r²SCAN gives hexagonal BaNi₃Ga₂ (P6/mmm) a volume of 16.5 Å³ per atom.
GAM predicts that tetragonal ordered Cd₀.₂₅Hg₀.₂₅Zn₀.₅Se (I4̄) has a volume of 28.2 Å³ per atom.
HSE06 gives orthorhombic Ta₂NbWRu₂ (Cmmm) (under an applied pressure of 10 GPa) a volume of 15.4 Å³ per atom.
r²SCAN predicts that Au6LiAg (Cmmm) (-1.5% uniaxial strain along [010]) has a volume of 17.0 Å³ per atom.
HSE06 gives SrAlGa4 (P6/mmm) a volume of 20.9 Å³ per atom.
MS0 predicts that cubic Lu₃SnC (Pm3̄m) has a volume of 20.7 Å³ per atom.
HSE06 predicts that tetragonal HfZr₂SiO₈ (I4̄2m) (under an applied pressure of 20 GPa) has a volume of 9.9 Å³ per atom.
PBEsol predicts that cubic TiNbRu₂ (Fm3̄m) has a volume of 14.8 Å³ per atom.
optB88-vdW predicts that tetragonal MoPt (P4/mmm) has a volume of 15.5 Å³ per atom.
PBEsol predicts that ScRhCuSi2 (F222) has a volume of 14.7 Å³ per atom.
r²SCAN gives cubic CsRb₂P (Fm3̄m) a volume of 37.3 Å³ per atom.
r²SCAN gives tetragonal ZnAl₂SnN₄ (I4̄2m) a volume of 11.8 Å³ per atom.